Calculations on tetragonal Al2Ta3 in P4/mbm with EAM (force field) (remark: without LO-TO splitting) yield a highest phonon wavenumber at q = 0 (without LO–TO splitting) of 386 cm⁻¹. With MACE-MPA-0 (machine-learned potential), we obtain for the (010) surface of In3Ga2P2As3 in Cm (6.2 Å film) a surface energy σ of 0.53 J m-2. With PET-OMAD-S (machine-learned potential), we obtain for tetragonal Co2YSi2(100) in I4/mmm (5.7 Å film) a surface energy σ of 2.26 J m-2. Calculations on monoclinic AlZn2NaSeS3 in Cm with PET-MAD-S 1.6 (machine-learned potential) yield a G_VRH of 21.61 GPa, a VRH Young's modulus of 57.53 GPa, a highest Γ-point phonon frequency of the simulation cell of 433.6 cm⁻¹, an isotropic Poisson ratio (VRH) of 0.331, a polycrystalline P-wave velocity of 5.030 km/s and an aggregate shear-wave velocity VS of 2.529 km/s. Calculations on trigonal SnAlBaH(11-20) in P3m1 (6.9 Å film) with hybrid DFT (HSE06) yield a surface energy σ of 0.77 J m-2. With DFT (r2SCAN), we obtain for a neutral N vacancy (site 2 of 4) in Ti3V2CN4 in I4mm (50-atom cell, from the pure elements) a formation energy of 2.63 eV. Calculations on monoclinic Al3Ga3As5Sb in Pm with DFT (r2SCAN) yield a length of lattice vector a of 7.047 Å, a cell parameter along the b axis of 4.072 Å and a lattice parameter c of 9.961 Å. Calculations on a Pt-on-Cu substitution (PtCu) in tetragonal CuNb4Si in P4/mcc (1 in 4) with optB86b-vdW yield an electronic density of states near the Fermi level (within about 0.4 eV) of 0.883 states/eV per atom. Calculations on monoclinic PbSn2Sr3Ba3Ge3 in C2 with r2SCAN+rVV10+SOC (remark: doubtful: it includes the strain energy of another functional's geometry) yield a formation energy referenced to the Amm2 phases of BaSrSnGe and BaSrPbGe of 0.188 meV/atom. Calculations on the (101) surface of δ′-Ti2N in I41/amd (11.2 Å film) with PET-MAD-S 1.6 (machine-learned potential) yield a surface energy σ of 2.56 J m-2. With hybrid DFT (HSE06), we obtain for trigonal AlGa2InP4(11-20) in P3m1 (3.9 Å film) a surface energy σ of 0.59 J m-2. With DFT (r2SCAN), we obtain for Y3LuSi4 in Cm an electronic density of states near the Fermi level (within about 0.4 eV) of 0.532 states/eV per atom, a G_VRH of 67.00 GPa, a VRH Young's modulus of 161.4 GPa, an isotropic Poisson ratio (VRH) of 0.204, a polycrystalline P-wave velocity of 5.786 km/s and an aggregate shear-wave velocity VS of 3.527 km/s. Calculations on rhombohedral RuTiScLaO6 in R3 with r2SCAN+rVV10 (remark: doubtful: it includes the strain energy of another functional's geometry) yield an E_form of -3.04 eV per atom. Calculations on monoclinic Zr2N2O(110) in C2/m (11.7 Å film) with hybrid DFT (HSE06) yield a conduction band minimum below the vacuum level of 2.76 eV. Calculations on a neutral Zn vacancy (site 1 of 8) in Zn4S2SeTe in P3m1 (48-atom cell, from the pure elements) with hybrid DFT (HSE06) (remark: doubtful: it includes the strain energy of another functional's geometry) yield a formation energy of 2.80 eV. With DFT (r2SCAN), we obtain for a Mg-on-Si substitution (MgSi) (site 1 of 2) in trigonal Pt2Si in P31m (1 in 9) an electronic density of states near the Fermi level (within about 0.4 eV) of 0.252 states/eV per atom.